First-principles data

HSE06 on r2SCAN geometries predicts that an In atom (bonded to 6 O; 3.23 Å from the defect) at an O vacancy with one H 2.1 Å away (charge -1; as H on metal; the missing O was bonded to 1 Ga and 3 Zn; the metals nearest to the vacant site are Ga at 1.5 Å, Zn at 1.7 Å, Zn at 1.8 Å, Zn at 2.0 Å and Zn at 3.3 Å) in amorphous phase of In-Ga-Zn-O with 1:1:2 cation stoichiometry (remark: such values missed their lab check, which had only other elements; a learned potential made the glass; it may ionize in a larger cell; metals trap two of the electrons, and in HSE06 such forms are almost never as stable as charge +1) has a quadrupole coupling constant C_Q of ¹¹⁵In of 133 MHz.
LAK on r2SCAN geometries gives an In atom (with a share of the trapped electrons; neighbours O at 2.08, 2.08, 2.32 and 2.36 Å; nearest metal In at 2.91 Å; 3.43 Å from the defect) at interstitial H (charge -1; as a hydroxyl; nearest metals Zn at 2.5 Å, Zn at 2.6 Å, Zn at 2.7 Å, Zn at 2.8 Å and Zn at 2.9 Å) in amorphous In-Zn mixed oxide with a molar In-to-Zn ratio of 1:2 (remark: such values missed their lab check, which had only other elements; a learned potential made the glass; it may ionize in a larger cell; metals trap two of the electrons, and in HSE06 such forms are almost never as stable as charge +1; includes a lasting rearrangement of the glass) a quadrupole coupling constant C_Q of ¹¹⁵In of -335 MHz and a quadrupole asymmetry parameter η of 0.75.
HSE06 on r2SCAN geometries gives an In atom (bonded to 6 O at 2.08 to 2.39 Å) in amorphous phase of In-Ga-Zn-O with 4:1:1 cation stoichiometry (non-defective cell, melt-quench realization 5) (remark: such values missed their lab check, which had only other elements; a learned potential made the glass) a quadrupole coupling constant C_Q of ¹¹⁵In of 193 MHz.
HSE06 on r2SCAN geometries gives an In atom (neighbours O at 2.09, 2.14, 2.17, 2.23 and 2.46 Å; H at 1.83 Å; nearest metal Zn at 2.80 Å; 1.83 Å from the defect) at an O vacancy holding two H (charge 0; as two H on metals; the missing O was bonded to 3 In and 1 Zn; nearest metals Zn at 1.9 Å, In at 2.1 Å, In at 2.2 Å, In at 2.8 Å and In at 3.0 Å) in amorphous In-Zn mixed oxide with a molar In-to-Zn ratio of 1:1 (remark: such values missed their lab check, which had only other elements; a learned potential made the glass; the sign means little, as η is near 1) a quadrupole coupling constant C_Q of ¹¹⁵In of 231 MHz and a quadrupole asymmetry parameter η of 0.92.